First-principles data

[DD-PBE0] SnSiS2Se2 in C2: theoretical energy gap = 3.0 eV
[DFT (r2SCAN)] Sr2Ir2GaSi in P4mm: theoretical energy gap = 0.0 eV
[hybrid DFT (HSE06)] Al3AsSb2 in P3m1, at 1 GPa: theoretical energy gap = 1.2 eV
[RS-DDH] Hf1 O4 Sn2 in P42/mbc, #135: theoretical energy gap = 3.1 eV
[LAK] Br6 Mg2 Sr1 in P-62m, #189: theoretical energy gap = 3.2 eV
[hybrid DFT (HSE06)] Pb3CdS4 in R-3m: theoretical energy gap = 1.2 eV
[DD-RSH-CAM] Al1 Ba1 Ga1 Se4 in Ama2, #40, uniaxial strain ∥ [001]: +1.5%: theoretical energy gap = 4.0 eV
[r2SCAN+D3(BJ)] Ac1 F2 I1 in P-3m1, #164: theoretical energy gap = 4.9 eV
[hybrid DFT (HSE06)] Hg1 Mg1 O4 Zn2 in P3m1, #156: theoretical energy gap = 1.0 eV
[DFT (r2SCAN)] Ge1 Sb1 Si6 in R3, #146: theoretical energy gap = 0.0 eV
[HSE06+D3] S4 V1 Y1 in P-1, #2, under an applied pressure of 2 GPa: theoretical energy gap = 2.2 eV
[rMS-RPBEl] Al5 Ga1 N4 P2 in P3m1, #156, under an applied pressure of 3 GPa: theoretical energy gap = 0.0 eV
[hybrid DFT (HSE06)] zinc silicon diarsenide (ZnSiAs2) in I-42d, #122, at the lattice parameters of ZnSiP2: theoretical energy gap = 1.5 eV; vs experiment: unstrained ZnSiAs2 (chalcopyrite, I-42d): band gap 1.7 eV (298 K)
[hybrid DFT (HSE06)] Pb4CdTeSe4 in I4/m: theoretical energy gap = 0.9 eV
[DD-r2SCANH] BaGeAs2O8 in C2/m, -1% biaxial strain in the (001) plane: theoretical energy gap = 7.1 eV
[hybrid DFT (HSE06)] Br6 Cs1 Ge1 Sb1 in P312, #149, at the lattice parameters of CsSnSbBr6: theoretical energy gap = 3.2 eV
[DFT (r2SCAN)] Ba1 Ca2 P2 in P-3m1, #164: theoretical energy gap = 1.8 eV
[PBE0] Cs4 H4 S3 Te1 in Cm, #8: theoretical energy gap = 3.0 eV
[DFT (LDA)] Fr1 In1 Te2 in P63/mmc, #194: theoretical energy gap = 0.4 eV
[DFT (r2SCAN)] ordered In0.5Al0.5N in P3m1, #156, (11-20)-plane biaxial strain: -1%: theoretical energy gap = 1.4 eV; vs experiment: In0.5Al0.5N (alloy, wurtzite, P63mc): optical gap 2.56 eV (film, sputtered on sapphire, degenerate n-type 10^20-10^21 cm-3, Burstein-Moss shifted)
[PBEsol+SOC] CoBa2I6 in C2/m: theoretical energy gap = 0.0 eV
[N12] AlB2-type vanadium diboride, under uniaxial strain of +3% in the [0001] direction, other dimensions fixed: theoretical energy gap = 0.0 eV; vs experiment: unstrained VB2 (P6/mmm): band gap 0 eV (a metal, no gap)
[DFT (LDA)] Au1 In1 Ti1 in F-43m, #216: theoretical energy gap = 0.4 eV
[hybrid DFT (HSE06)] As1 Ga3 In1 Sb3 in Pmm2, #25, uniaxial strain ∥ [100]: +0.75%: theoretical energy gap = 0.2 eV